First-principles data

compound & symmetry & case & method & result \\
\hline
InAl3P2SbAs & Amm2 & at 1.5 GPa & r²SCAN & longest In bond length in the first coordination shell 2.680 angstrom; volumetric strain -2.031 % \\
In$_3$Al$_2$P$_4$Sb & Imm2 & ε_[100] = -0.8%, uniaxial & HSE & longest In bond length in the first coordination shell 2.748 angstrom; mean lateral strain ε$_{lat}$ 0.208 % \\
CsTlIn$_2$I$_4$ & P2/m & ε_[010] = -0.5%, uniaxial & r²SCAN & longest In bond length in the first coordination shell 3.599 angstrom; mean lateral strain ε$_{lat}$ 0.201 % \\
In$_2$TeS & Pmn2$_1$ & ε_[001] = +2.4%, uniaxial & GGA-PBEsol & longest In bond length in the first coordination shell 2.894 angstrom; mean lateral strain ε$_{lat}$ -1.269 % \\
BaPtInSn$_2$ & Imm2 & - & r²SCAN & longest In bond length in the first coordination shell 2.721 angstrom \\
InAl2P3 & Imm2 & - & GGA-PBEsol & longest In bond length in the first coordination shell 2.545 angstrom \\
Y$_4$In$_3$GaSe$_2$ & Pm & ε_[010] = +0.8%, uniaxial & r²SCAN & longest In bond length in the first coordination shell 2.729 angstrom; mean lateral strain ε$_{lat}$ -0.268 % \\